| compound | symmetry | case | method | cell volume per atom [Å^3/atom] |
|---|---|---|---|---|
| ordered Sc0.25In0.25Al0.5N | #65 | - | DFT-PBEsol | 10.3 |
| Ga2InP2Sb | #44 | ε_biax = +1.5% in the (010) plane | DFT-r2SCAN | 25.1 |
| SnIn7Pt4Rh2 | #6 | -0.8% axial strain in the [100] direction | DFT-r2SCAN | 20.8 |
| Co4AsP3S4 | #8 | - | DFT-r2SCAN | 13.7 |
| MgZn2Au8 | #12 | - | DFT-PBEsol | 16.4 |
| ordered Al0.25In0.25Ga0.5P0.25Sb0.75 | #1 | 83% unlike-species pairs, P1 ordering | DFT-PBEsol | 27.9 |
| Ge2H2Cl4 | #14 | - | rVV10 | 22.7 |
| Cu2ZnHfS4 | Pmn21 | - | DFT-PBEsol | 19.3 |
| Al7PAs2Sb4 | R3m | at 4 GPa | PET-MAD-S 1.6 (machine-learned potential) | 24.7 |
| AcFeO6I | P312 | - | DFT-r2SCAN | 14.4 |
| Pb6HgSTe6 | R3m | - | DFT-PBEsol | 31.3 |
| Li4Zn5 | I4/mmm | - | DFT-r2SCAN | 14.2 |